DFT (PBEsol) predicts that trigonal Ce₂O₂Te (cerium oxytelluride) [P-3m1] has a second-order elastic constant C13 of 58.79 GPa, a second-order elastic constant C33 of 163.0 GPa, a second-order elastic constant C44 of 63.58 GPa, a maximum spin magnetic moment on a single atom of 0.763 μ_B, a Voigt-Reuss-Hill Poisson ratio ν_VRH of 0.260 and a polycrystalline P-wave velocity of 4.775 km/s.

r²SCAN+D4 gives hexagonal BaHOI [P6₃mc] (under 1.5 GPa) a min. optical phonon freq. at Γ (imag. as negative) of 20.21 cm-1, a ⟨ε_∞⟩ of 3.306, a directionally averaged long-wavelength refractive index of 1.818 and a birefringence Δn (n_e − n_o) of 0.025.

DFT (PBEsol) gives Cd6TeS5 [P1] a formation energy per atom of -0.5 eV per atom.

HSE06 hybrid DFT gives RbLiGeF6 [P312] (remark: doubtful) a hole effective mass (harmonic mean over directions) of 8.543 m_0.